Calculated properties

| Formula | Case | Theory | Remark | Result |
|---|---|---|---|---|
| the aqueous oxidation of the Si-Si bond of SiF-Si at a corner of a ten-atom cage cut from silicon and capped with H, as on a (111) face (a cluster model of silicon) by H2O2 with HF | 3 further explicit waters, etchant at 1 mol/L, its parts already together, multistep oxidation | ωB97M-V/SMD//B3LYP-D4 | this method missed its lab check | ΔG of the reactant complex vs. separated reactants (25 °C) 22.6 kJ mol⁻¹; ΔG‡(TS1) vs. separated reactants (Si–O formation + H transfer, 25 °C) 74.5 kJ mol⁻¹; relative Gibbs energy of TS2 at 25 °C (forming Si-O, breaking Si-Si and O-O, transferring H, separated reactants = 0) 84.8 kJ mol⁻¹; product-complex free energy at 25 °C, referenced to the free reactants -480.4 kJ mol⁻¹ |
| breaking of the In-N bond in a cluster model of InN, InF2(H2O)-NHIn(OH)2(H2O), on reaction with H3PO4 in the aqueous phase | 3 further explicit waters, etchant at 1 mol/L, a path on which the metal first binds the new group | LC-ωPBE-D3(BJ)/SMD//B3LYP-D4 | this method missed its lab check; includes the metal's uptake of water; the metal may hold too few waters; forms with a further bridge, which can be much lower, were left out | ΔG of the reactant complex vs. separated reactants (25 °C) -85.2 kJ mol⁻¹; first transition-state free energy referenced to the reactants at infinite separation (indium–oxygen bond formation, 25 °C) -69.1 kJ mol⁻¹; G_rel of the intermediate after coordination of a new non-water ligand to the metal and before bond cleavage (25 °C, reference: separated reactants) -97.9 kJ mol⁻¹; ΔG(separated reactants → TS2) for In–N bond cleavage with transfer of hydrogen at 25 °C -16.6 kJ mol⁻¹; product-complex free energy at 25 °C, referenced to the free reactants -120.4 kJ mol⁻¹ |
| the aqueous cleavage of the Ge-O bond of Ge(GeH3)(OH)2-OGeH3 (a cluster model of germanium's native oxide) by water | 3 further explicit waters, in pure water, associative path | ωB97M-V/SMD//B3LYP-D4 | this method missed its lab check | ΔG of the reactant complex vs. separated reactants (25 °C) 15.9 kJ mol⁻¹; relative Gibbs free energy of TS1 (Ge-O bond forming and 2 H transfers, 25 °C, separated reactants set to zero) 90.8 kJ mol⁻¹; relative Gibbs energy of the intermediate adduct (25 °C, separated reactants taken as zero) 39.2 kJ mol⁻¹; product-complex free energy at 25 °C, referenced to the free reactants 22.4 kJ mol⁻¹ |
| aqueous reaction of water with the CdTe model cluster Cd(OH)(H2O)2-TeH that breaks the Cd–Te bond | 3 further explicit waters, in pure water, hydrolysis | LC-ωPBE-D3(BJ)/SMD//B3LYP-D4 | this method missed its lab check; a structure keeps a stray imaginary mode; includes the metal's uptake of water; the metal may hold too few waters | ΔG of the reactant complex vs. separated reactants (25 °C) -1.3 kJ mol⁻¹; ΔG(separated reactants → TS) at 25 °C for Cd–Te rupture 55.4 kJ mol⁻¹; product-complex free energy at 25 °C, referenced to the free reactants 47.0 kJ mol⁻¹ |
| aqueous Nb–N bond cleavage by H2O2 (O–O bond intact) in the NbO(OH)2-NHNbO(OH)2 cluster model of an oxidized niobium nitride surface | 3 further explicit waters, etchant at 1 mol/L, a path on which the metal first binds the new group | LC-ωPBE-D3(BJ)/SMD//B3LYP-D4 | this method missed its lab check; includes the metal's uptake of water; the metal may hold too few waters; forms with a further bridge, which can be much lower, were left out | ΔG of the reactant complex vs. separated reactants (25 °C) -65.3 kJ mol⁻¹; relative Gibbs energy of intermediate 1 (bond intact, new group other than H2O on the metal center, 25 °C, separated reactants = 0) -77.2 kJ mol⁻¹; Gibbs energy ΔG of transition state 2 (transfer of hydrogen) relative to the infinitely separated reactants at 25 °C -72.0 kJ mol⁻¹; ΔG(separated reactants → Int2) at 25 °C, with the bond still intact and a new ligand other than water on the metal -77.1 kJ mol⁻¹; ΔG(TS3, Nb–N cleavage + H transfer) vs. separated reactants at 25 °C -67.3 kJ mol⁻¹ |
| breaking of the Si-O bond in a cluster model of SiO2, Si(OH)2F-OSiH3, on reaction with HF in the aqueous phase | 2 further explicit waters, etchant at 1 mol/L, associative path | r2SCAN-D4/SMD//B3LYP-D4 | this method missed its lab check | ΔG of the reactant complex vs. separated reactants (25 °C) 11.2 kJ mol⁻¹; relative Gibbs free energy of TS1 (Si-F bond forming and 2 H transfers, 25 °C, separated reactants set to zero) 36.8 kJ mol⁻¹; free energy of intermediate 1 (adduct) at 25 °C with respect to the separated reactants 19.4 kJ mol⁻¹; Gibbs energy ΔG of transition state 2 (transfer of hydrogen) relative to the infinitely separated reactants at 25 °C 24.9 kJ mol⁻¹; ΔG of the second intermediate vs. separated reactants (adduct, 25 °C) 29.5 kJ mol⁻¹; ΔG(TS3, Si–O cleavage) vs. separated reactants at 25 °C 34.8 kJ mol⁻¹ |
| the aqueous cleavage of the Si-Ge bond of SiH3-GeH3 (a cluster model of SiGe) by acid hydrolysis with H3O⁺ | 3 further explicit waters, etchant at 1 mol/L, direct path with no adduct | ωB97M-V/C-PCM//B3LYP-D4 | this method missed its lab check; probably too high, as the hydronium must stay beside the bond | ΔG of the reactant complex vs. separated reactants (25 °C) 48.6 kJ mol⁻¹; relative Gibbs energy of the TS at 25 °C (Si-O formation, Si-Ge cleavage and 2 H transfers, separated reactants = 0) 173.0 kJ mol⁻¹; product-complex free energy at 25 °C, referenced to the free reactants -6.1 kJ mol⁻¹ |
| the aqueous cleavage of the Si-C bond of SiF3-CH2NH2 (a cluster model of a low-k film, as made or after a plasma) by water | 3 further explicit waters, in pure water, associative path | ωB97M-V/C-PCM//B3LYP-D4 | this method missed its lab check | ΔG of the reactant complex vs. separated reactants (25 °C) 22.8 kJ mol⁻¹; ΔG‡(TS1) vs. separated reactants (Si–O formation + H transfer, 25 °C) 28.0 kJ mol⁻¹; free energy of intermediate 1 (adduct) at 25 °C with respect to the separated reactants -51.1 kJ mol⁻¹; relative free energy of TS2 at 25 °C (Si-O bond formation, separated reactants taken as zero) -21.0 kJ mol⁻¹; ΔG of the second intermediate vs. separated reactants (adduct, 25 °C) -19.6 kJ mol⁻¹; Gibbs energy of the third transition state relative to the separated reactants (Si-C breaking and H transfer, 25 °C) 82.0 kJ mol⁻¹ |
| cleavage of the Si-H bond of SiH(GeH3)2-H (a cluster model of SiGe) by OH⁻ with N(CH3)4⁺ in aqueous solution | 3 further explicit waters, etchant at 1 mol/L, its parts already together, associative path | ωB97M-V/C-PCM//B3LYP-D4 | this method missed its lab check | ΔG of the reactant complex vs. separated reactants (25 °C) 37.7 kJ mol⁻¹; first transition-state free energy referenced to the reactants at infinite separation (silicon–oxygen bond formation, 25 °C) 36.9 kJ mol⁻¹; free energy of intermediate 1 (adduct) at 25 °C with respect to the separated reactants 2.3 kJ mol⁻¹; Gibbs free energy of the second intermediate (bond cleaved, new group on the central atom) relative to the separated reactants at 25 °C 43.2 kJ mol⁻¹; product-complex free energy at 25 °C, referenced to the free reactants -70.1 kJ mol⁻¹ |
| H3O⁺-assisted Si–N scission of Si(OSiH3)(NH2)2-NHSiH3 (SiON cluster model) by H3PO4 in water | 3 further explicit waters, etchant at 1 mol/L, its parts already together, associative path | LC-ωPBE-D3(BJ)/SMD//B3LYP-D4 | this method missed its lab check | ΔG of the reactant complex vs. separated reactants (25 °C) -17.4 kJ mol⁻¹; first transition-state free energy referenced to the reactants at infinite separation (silicon–oxygen bond formation, 25 °C) -13.1 kJ mol⁻¹; free energy of intermediate 1 (adduct) at 25 °C with respect to the separated reactants -83.1 kJ mol⁻¹; relative free energy of TS2 at 25 °C (Si-O bond formation, separated reactants taken as zero) -44.7 kJ mol⁻¹; ΔG of the second intermediate vs. separated reactants (adduct, 25 °C) -75.2 kJ mol⁻¹; relative Gibbs energy of the third transition state (hydrogen transfer, 25 °C, separated reactants = 0) -73.3 kJ mol⁻¹ |
| the aqueous cleavage of the Si-O bond of Si-OH at a corner of the cube Si8O12, whose other corners bear H (a cluster model of SiO2) by water (helped by H3PO4) | 3 further explicit waters, etchant at 1 mol/L, associative path | PBE0-D3(BJ)/SMD//B3LYP-D4 | this method missed its lab check | ΔG of the reactant complex vs. separated reactants (25 °C) 8.7 kJ mol⁻¹; relative Gibbs free energy of TS1 (Si-O bond forming and 2 H transfers, 25 °C, separated reactants set to zero) 79.3 kJ mol⁻¹; free energy of the second transition state (Si–O bond breaking) relative to the isolated reactants at 25 °C 70.3 kJ mol⁻¹; product-complex free energy at 25 °C, referenced to the free reactants 13.6 kJ mol⁻¹ |
| the aqueous cleavage of the In-As bond of In(OH)2(H2O)-AsH2 (a cluster model of InAs) by OH⁻ | 1 further explicit water, etchant at 1 mol/L, hydrolysis | LC-ωPBE-D3(BJ)/SMD//B3LYP-D4 | this method missed its lab check; includes the metal's uptake of water; the metal may hold too few waters; with so few waters the separated reactants lie too high, so the etchant seems too reactive | ΔG of the reactant complex vs. separated reactants (25 °C) -47.8 kJ mol⁻¹; G_rel(TS1), separated-reactant reference, In–As cleavage, 25 °C 57.6 kJ mol⁻¹; ΔG(INT) vs. separated reactants, bond cleaved and no new non-water ligand on the metal, 25 °C 46.9 kJ mol⁻¹; Gibbs energy ΔG of transition state 2 (transfer of hydrogen) relative to the infinitely separated reactants at 25 °C 55.3 kJ mol⁻¹; product-complex free energy at 25 °C, referenced to the free reactants -10.1 kJ mol⁻¹ |
| cleavage of the Si–Si bond in the Si cluster model SiF3-SiH2OH by aqueous HF2⁻ | 3 further explicit waters, etchant at 1 mol/L, associative path | ωB97M-V/SMD//B3LYP-D4 | this method missed its lab check | ΔG of the reactant complex vs. separated reactants (25 °C) 2.3 kJ mol⁻¹; first transition-state free energy referenced to the reactants at infinite separation (silicon–fluorine bond formation, 25 °C) 3.3 kJ mol⁻¹; free energy of intermediate 1 (adduct) at 25 °C with respect to the separated reactants -26.7 kJ mol⁻¹; Gibbs free energy of TS2 (Si–F bond formation with H transfer) relative to the separated reactants at 25 °C -5.5 kJ mol⁻¹; ΔG of the second intermediate vs. separated reactants (adduct, 25 °C) -15.5 kJ mol⁻¹; Gibbs free energy of the Si–Si-cleavage TS3 relative to the free reactants at 25 °C 21.4 kJ mol⁻¹ |
| aqueous cleavage of the Si-Ge bond of Si(OH)2-Ge on an edge of a ten-atom cage cut from silicon and capped with H, as on a (100) face, with Si elsewhere (a cluster model of SiGe) by OH⁻ | 3 further explicit waters, etchant at 1 mol/L, associative path | LC-ωPBE-D3(BJ)/SMD//B3LYP-D4 | this method missed its lab check | ΔG of the reactant complex vs. separated reactants (25 °C) -20.4 kJ mol⁻¹; first transition-state free energy referenced to the reactants at infinite separation (silicon–oxygen bond formation, 25 °C) 45.9 kJ mol⁻¹; free energy of intermediate 1 (adduct) at 25 °C with respect to the separated reactants 8.5 kJ mol⁻¹; Gibbs free energy of the second intermediate (bond cleaved, new group on the central atom) relative to the separated reactants at 25 °C -31.3 kJ mol⁻¹; relative Gibbs energy of the third transition state (hydrogen transfer, 25 °C, separated reactants = 0) -10.3 kJ mol⁻¹; product-complex free energy at 25 °C, referenced to the free reactants -79.7 kJ mol⁻¹ |
| Nb–N bond-breaking step in wet etching of surface-oxidized niobium nitride by aqueous HF with H3O⁺ (NbO(OH)2-NHNbO(OH)2 cluster) | 3 further explicit waters, etchant at 1 mol/L, its parts already together, a path on which the metal first binds the new group | ωB97M-V/SMD//B3LYP-D4 | this method missed its lab check; includes the metal's uptake of water; the metal may hold too few waters; forms with a further bridge, which can be much lower, were left out | ΔG of the reactant complex vs. separated reactants (25 °C) -90.7 kJ mol⁻¹; ΔG‡(TS1) vs. separated reactants (Nb–F formation + H transfer, 25 °C) -79.3 kJ mol⁻¹; free energy of the second transition state (Nb–N bond breaking) relative to the isolated reactants at 25 °C -106.5 kJ mol⁻¹ |
| breaking of the Sc-O bond in a cluster model of Sc2O3, ScCl2(H2O)-OSc(OH)2(H2O), on reaction with HF in the aqueous phase | 3 further explicit waters, etchant at 1 mol/L, a path on which the metal first binds the new group | LC-ωPBE-D3(BJ)/SMD//B3LYP-D4 | this method missed its lab check; includes the metal's uptake of water; the metal may hold too few waters; forms with a further bridge, which can be much lower, were left out | ΔG of the reactant complex vs. separated reactants (25 °C) -93.1 kJ mol⁻¹; first transition-state free energy referenced to the reactants at infinite separation (scandium–fluorine bond formation, 25 °C) -68.3 kJ mol⁻¹; G_rel of the intermediate after coordination of a new non-water ligand to the metal and before bond cleavage (25 °C, reference: separated reactants) -144.9 kJ mol⁻¹; free energy of the second transition state (Sc–O bond breaking) relative to the isolated reactants at 25 °C -89.6 kJ mol⁻¹; product-complex free energy at 25 °C, referenced to the free reactants -107.5 kJ mol⁻¹ |
| aqueous cleavage of the Ge-O bond of Ge(GeH3)3-OGeH3 (a cluster model of germanium's native oxide) by H2O2 (keeping its O-O bond) | 3 further explicit waters, etchant at 1 mol/L, direct path with no adduct | ωB97M-V/C-PCM//B3LYP-D4 | this method missed its lab check | ΔG of the reactant complex vs. separated reactants (25 °C) 28.9 kJ mol⁻¹; product-complex free energy at 25 °C, referenced to the free reactants 31.3 kJ mol⁻¹ |
| the aqueous oxidation of the Si-C bond of Si(OH)2F-CH3 (a cluster model of a low-k organosilicate) by HO2⁻ | 3 further explicit waters, etchant at 1 mol/L, multistep oxidation | ωB97M-V/SMD//B3LYP-D4 | this method missed its lab check | ΔG of the reactant complex vs. separated reactants (25 °C) -15.8 kJ mol⁻¹; first transition-state free energy referenced to the reactants at infinite separation (silicon–oxygen bond formation, 25 °C) 17.3 kJ mol⁻¹; relative Gibbs energy of the intermediate adduct (25 °C, separated reactants taken as zero) -8.0 kJ mol⁻¹; product-complex free energy at 25 °C, referenced to the free reactants -340.9 kJ mol⁻¹ |
| HF-induced splitting of WO2(OH)-OWO2OH (WO3 model cluster) at its W–O bond with H3O⁺ as co-reactant under aqueous conditions | 3 further explicit waters, etchant at 1 mol/L, its parts already together, a path on which the metal first binds the new group | LC-ωPBE-D3(BJ)/SMD//B3LYP-D4 | this method missed its lab check; includes the metal's uptake of water; the metal may hold too few waters; forms with a further bridge, which can be much lower, were left out | ΔG of the reactant complex vs. separated reactants (25 °C) -26.4 kJ mol⁻¹; ΔG‡(TS1) vs. separated reactants (W–F formation + H transfer, 25 °C) -7.0 kJ mol⁻¹; G_rel of the intermediate after coordination of a new non-water ligand to the metal and before bond cleavage (25 °C, reference: separated reactants) -62.0 kJ mol⁻¹; product-complex free energy at 25 °C, referenced to the free reactants -41.6 kJ mol⁻¹ |
| breaking of the Hf-O bond in a cluster model of HfO2, HfF3-OHf(OH)3, on reaction with HCl in the aqueous phase | 3 further explicit waters, etchant at 1 mol/L, its parts already together, a path on which the metal first binds the new group | ωB97M-V/C-PCM//B3LYP-D4 | this method missed its lab check; includes the metal's uptake of water; the metal may hold too few waters; forms with a further bridge, which can be much lower, were left out | ΔG of the reactant complex vs. separated reactants (25 °C) -164.3 kJ mol⁻¹; first transition-state free energy referenced to the reactants at infinite separation (hafnium–chlorine bond formation, 25 °C) -124.3 kJ mol⁻¹; G_rel of the intermediate after coordination of a new non-water ligand to the metal and before bond cleavage (25 °C, reference: separated reactants) -206.9 kJ mol⁻¹; free energy of the second transition state (Hf–O bond breaking) relative to the isolated reactants at 25 °C -134.4 kJ mol⁻¹; product-complex free energy at 25 °C, referenced to the free reactants -159.1 kJ mol⁻¹ |
| the aqueous cleavage of the Si-F bond of Si(OH)3-F by water | 1 further explicit water, in pure water, associative path | DLPNO-CCSD(T)/CBS//B3LYP-D4 plus ωB97M-V/SMD solvation | this method missed its lab check | ΔG of the reactant complex vs. separated reactants (25 °C) 10.8 kJ mol⁻¹; relative Gibbs energy of the intermediate adduct (25 °C, separated reactants taken as zero) 40.8 kJ mol⁻¹; relative Gibbs energy of TS2 at 25 °C (Si-F cleavage and 2 H transfers, separated reactants set to zero) 106.9 kJ mol⁻¹; product-complex free energy at 25 °C, referenced to the free reactants 43.7 kJ mol⁻¹ |
| aqueous-phase HF2⁻ attack cleaving the B–O linkage of a B(OH)2-OSi(OH)3 cluster representing borosilicate glass | 6 further explicit waters, etchant at 1 mol/L, associative path | LC-ωPBE-D3(BJ)/SMD//B3LYP-D4 | this method missed its lab check | ΔG of the reactant complex vs. separated reactants (25 °C) 4.6 kJ mol⁻¹; first transition-state free energy referenced to the reactants at infinite separation (boron–fluorine bond formation, 25 °C) 35.4 kJ mol⁻¹; free energy of intermediate 1 (adduct) at 25 °C with respect to the separated reactants 5.1 kJ mol⁻¹; ΔG of the second intermediate vs. separated reactants (adduct, 25 °C) 20.7 kJ mol⁻¹; ΔG(TS3, B–O cleavage) vs. separated reactants at 25 °C 34.3 kJ mol⁻¹; product-complex free energy at 25 °C, referenced to the free reactants 15.4 kJ mol⁻¹ |
| aqueous TaO(OH)2-OTaO(OH)2 + HF2⁻ reaction (Ta–O cleavage, Ta2O5 cluster model) | 6 further explicit waters, etchant at 1 mol/L, a path on which the metal first binds the new group | PBE0-D3(BJ)/SMD//B3LYP-D4 | this method missed its lab check; includes the metal's uptake of water; the metal may hold too few waters; forms with a further bridge, which can be much lower, were left out | ΔG of the reactant complex vs. separated reactants (25 °C) -90.1 kJ mol⁻¹; first transition-state free energy referenced to the reactants at infinite separation (tantalum–fluorine bond formation, 25 °C) -55.5 kJ mol⁻¹; relative Gibbs energy of intermediate 1 (bond intact, new group other than H2O on the metal center, 25 °C, separated reactants = 0) -106.1 kJ mol⁻¹; G(TS2) − G(separated reactants) at 25 °C (TS2: Ta–F formation + 2 H transfers) -75.5 kJ mol⁻¹; ΔG(separated reactants → Int2) at 25 °C, with the bond still intact and a new ligand other than water on the metal -138.8 kJ mol⁻¹; relative Gibbs energy of the third transition state (hydrogen transfer, 25 °C, separated reactants = 0) -102.2 kJ mol⁻¹ |
| the aqueous cleavage of the Si-Ge bond of Si(OH)F2-GeH3 (a cluster model of SiGe) by F⁻ | 3 further explicit waters, etchant at 1 mol/L, associative path | ωB97M-V/C-PCM//B3LYP-D4 | this method missed its lab check | ΔG of the reactant complex vs. separated reactants (25 °C) 15.4 kJ mol⁻¹; free energy of intermediate 1 (adduct) at 25 °C with respect to the separated reactants -17.9 kJ mol⁻¹; free energy of the second transition state (Si–Ge bond breaking) relative to the isolated reactants at 25 °C 27.9 kJ mol⁻¹; Gibbs free energy of the second intermediate (bond cleaved, new group on the central atom) relative to the separated reactants at 25 °C 10.1 kJ mol⁻¹; relative Gibbs energy of IM3 at 25 °C (bond broken, new group bound to the center, separated reactants = 0) 24.8 kJ mol⁻¹; product-complex free energy at 25 °C, referenced to the free reactants -114.5 kJ mol⁻¹ |
| Si-H bond scission in Si(SiH3)(OH)2-H by HF2⁻ and NH4⁺ in aqueous solution (model of silicon) | 3 further explicit waters, etchant at 1 mol/L, its parts already together, associative path | ωB97M-V/SMD//B3LYP-D4 | this method missed its lab check | ΔG of the reactant complex vs. separated reactants (25 °C) 16.6 kJ mol⁻¹; first transition-state free energy referenced to the reactants at infinite separation (silicon–fluorine bond formation, 25 °C) 52.1 kJ mol⁻¹; relative Gibbs energy of the intermediate adduct (25 °C, separated reactants taken as zero) 31.9 kJ mol⁻¹; relative Gibbs free energy of transition state 2 at 25 °C (Si–H bond cleavage plus 2 H transfers, separated reactants = 0) 65.5 kJ mol⁻¹; product-complex free energy at 25 °C, referenced to the free reactants -84.5 kJ mol⁻¹ |
| aqueous cleavage of the Si-Si bond of SiF3-SiH2BH3⁻ (a cluster model of boron-doped silicon) by HF | 3 further explicit waters, etchant at 1 mol/L | DLPNO-CCSD(T)/CBS//B3LYP-D4 plus ωB97M-V/SMD solvation | this method missed its lab check | ΔG of the reactant complex vs. separated reactants (25 °C) 30.2 kJ mol⁻¹; product-complex free energy at 25 °C, referenced to the free reactants -92.4 kJ mol⁻¹ |
| reaction of H3O⁺(aq) with the TiO2 model cluster Ti(OH)2F-OTi(OH)3 that hydrolyzes the Ti–O bond | 3 further explicit waters, etchant at 1 mol/L, hydrolysis | LC-ωPBE-D3(BJ)/SMD//B3LYP-D4 | this method missed its lab check; includes the metal's uptake of water; the metal may hold too few waters; forms with a further bridge, which can be much lower, were left out | ΔG of the reactant complex vs. separated reactants (25 °C) -17.4 kJ mol⁻¹; ΔG(separated reactants → TS) at 25 °C for Ti–O rupture 22.7 kJ mol⁻¹; product-complex free energy at 25 °C, referenced to the free reactants 9.9 kJ mol⁻¹ |
| the aqueous cleavage of the Si-O bond of Si(OH)3-OSn(OH)3 (a cluster model of a silicate of Sn) by water (helped by H3PO4) | 3 further explicit waters, etchant at 1 mol/L, associative path | LC-ωPBE-D3(BJ)/SMD//B3LYP-D4 | this method missed its lab check; includes the metal's uptake of water; the metal may hold too few waters; forms with a further bridge, which can be much lower, were left out | ΔG of the reactant complex vs. separated reactants (25 °C) -51.8 kJ mol⁻¹; free energy of intermediate 1 (adduct) at 25 °C with respect to the separated reactants 5.2 kJ mol⁻¹ |
| aqueous cleavage of the Si-O bond of Si(OH)2-O in the ring Si(OH)2O(SiH2O) (a cluster model of strained SiO2) by F⁻ with NH4⁺ | 3 further explicit waters, etchant at 1 mol/L, its parts already together, associative path | LC-ωPBE-D3(BJ)/SMD//B3LYP-D4 | this method missed its lab check | ΔG of the reactant complex vs. separated reactants (25 °C) 10.1 kJ mol⁻¹; first transition-state free energy referenced to the reactants at infinite separation (silicon–fluorine bond formation, 25 °C) 24.9 kJ mol⁻¹; relative Gibbs energy of the intermediate adduct (25 °C, separated reactants taken as zero) -28.6 kJ mol⁻¹; free energy of the second transition state (Si–O bond breaking) relative to the isolated reactants at 25 °C -22.6 kJ mol⁻¹; product-complex free energy at 25 °C, referenced to the free reactants -74.6 kJ mol⁻¹ |
| cleavage of the Si–O bond in Si(CH3)(OH)2-OSiH3, a molecular model of low-k organosilicate glass, by the F⁻ ion in water | 4 further explicit waters, etchant at 1 mol/L, associative path | PBE0-D3(BJ)/SMD//B3LYP-D4 | this method missed its lab check | ΔG of the reactant complex vs. separated reactants (25 °C) 7.7 kJ mol⁻¹; first transition-state free energy referenced to the reactants at infinite separation (silicon–fluorine bond formation, 25 °C) 47.3 kJ mol⁻¹; relative Gibbs energy of the intermediate adduct (25 °C, separated reactants taken as zero) 44.4 kJ mol⁻¹; free energy of the second transition state (Si–O bond breaking) relative to the isolated reactants at 25 °C 63.3 kJ mol⁻¹; product-complex free energy at 25 °C, referenced to the free reactants 21.7 kJ mol⁻¹ |
| the aqueous cleavage of the Si-Si bond of SiHF2-SiH3 (a cluster model of silicon) by HF with H3O⁺ | 3 further explicit waters, etchant at 1 mol/L, its parts already together, associative path | DLPNO-CCSD(T)/CBS//B3LYP-D4 plus ωB97M-V/SMD solvation | this method missed its lab check | ΔG of the reactant complex vs. separated reactants (25 °C) 37.4 kJ mol⁻¹; first transition-state free energy referenced to the reactants at infinite separation (silicon–fluorine bond formation, 25 °C) 45.5 kJ mol⁻¹; relative Gibbs energy of the intermediate adduct (25 °C, separated reactants taken as zero) 45.8 kJ mol⁻¹; free energy of the second transition state (Si–Si bond breaking with hydrogen transfer) with respect to the isolated reactants at 25 °C 119.5 kJ mol⁻¹; product-complex free energy at 25 °C, referenced to the free reactants -91.0 kJ mol⁻¹ |
| cleavage by HF with HCl of the Si–O bond of Si(NH2)2(OH)–OSiH3, a silicon oxynitride cluster, in aqueous medium | 3 further explicit waters, etchant at 1 mol/L, its parts already together, associative path | LC-ωPBE-D3(BJ)/SMD//B3LYP-D4 | this method missed its lab check | ΔG of the reactant complex vs. separated reactants (25 °C) -22.9 kJ mol⁻¹; ΔG‡(TS1) vs. separated reactants (Si–F formation + H transfer, 25 °C) -7.9 kJ mol⁻¹; free energy of intermediate 1 (adduct) at 25 °C with respect to the separated reactants -59.2 kJ mol⁻¹; ΔG of the second intermediate vs. separated reactants (adduct, 25 °C) -44.0 kJ mol⁻¹; Gibbs energy ΔG of transition state 3 (involving 3 hydrogen transfers) at 25 °C referenced to the reactants at infinite separation -43.3 kJ mol⁻¹; ΔG(separated reactants → adduct IM3) at 25 °C -104.4 kJ mol⁻¹ |